Formula, System, Method, Remark, (+2/0) charge transition level above the VBM of amorphous InGaZnO4 [eV]
"V_O near the a-SiO2/a-InGaZnO4 interface, model 2", "1.2 Å deep in a-InGaZnO4, measured from interface 1", TASK, one site in one model; one charge is only metastable; the glass itself may hold the carrier; the defect moves or rebonds away from this site; a lower state of another sort isn't counted; an unsure charge correction; a lower structure may be missing; the same calculation in HSE06 missed its lab check, 2.64